Computed values

According to harmonic transition-state theory on optB88-vdW//rev-vdW-DF2, the decomposition of surface-bound CO$_2$ to surface-bound CO and oxygen adatom on Rh(100) (remark: the same calculation in rev-vdW-DF2 missed its lab check on barriers) has a log10(k$_1$/s⁻¹), forward step, T = 200 °C of 11.1, a log10(k$_1$/s⁻¹), forward step, T = 300 °C of 11.5, a log10(k$_1$/s⁻¹), forward step, T = 400 °C of 11.8, a log10(k$_{rev}$/s⁻¹) at 300 °C, per site at unit coverages of 3.8 and a log10 of the reactive sticking probability at 300 °C of -1.4. At the harmonic transition-state theory on optB88-vdW//rev-vdW-DF2 level, oxygen-assisted abstraction CH$_3$OH* + O* → CH$_3$O* + OH* on Mo(110) precovered with 10.7 O per nm² (1.12 nm² cell) (remark: the same calculation in rev-vdW-DF2 missed its lab check on clean surfaces' barriers; the layer has a lower arrangement that the search missed; the layer rearranges into a higher form than its reference, and a lower one may exist) shows a base-10 logarithm of the per-site forward rate constant in s⁻¹ at 200 °C and unit coverages of 7.0, a base-10 logarithm of the per-site forward rate constant in s⁻¹ at 300 °C and unit coverages of 7.9 and a base-10 logarithm of the per-site forward rate constant in s⁻¹ at 400 °C and unit coverages of 8.6. According to harmonic transition-state theory on r2SCAN+rVV10//rev-vdW-DF2, the elementary reaction in which adsorbed [CH$_3$][N]1[Si]2[N]([CH$_3$])[C]12[CH$_3$] forms adsorbed cyclo[C(CH$_3$)N(CH$_3$)SiN(CH$_3$)] on Ru(10-11) (remark: the same calculation in rev-vdW-DF2 missed its lab check on barriers; a bond is so stretched that an adsorbate may be little more than its pieces; further bonds break past the saddle) has a log10(k$_1$/s⁻¹), forward step, T = 200 °C of 11.3, a log10(k$_1$/s⁻¹), forward step, T = 300 °C of 11.6 and a log10(k$_1$/s⁻¹), forward step, T = 400 °C of 11.8. According to harmonic transition-state theory on r2SCAN+rVV10//rev-vdW-DF2, the fragmentation of surface-bound Ir(CH$_2$CHCH$_2$)$_3$ into surface-bound Ir(CH$_2$CHCH$_2$)$_2$ and CH$_2$CHCH$_2$ on the (111) face of iridium initially covered by 3.1 CH$_2$CHCH$_2$/nm² (1.61 nm² cell) (remark: the same calculation in rev-vdW-DF2 missed its lab check on clean surfaces' barriers; may be too fast, as any rise to the separated fragments isn't counted) has a log10(k$_1$/s⁻¹), forward step, T = 200 °C of 7.5, a log10(k$_1$/s⁻¹), forward step, T = 300 °C of 8.6 and a log10(k$_1$/s⁻¹), forward step, T = 400 °C of 9.4.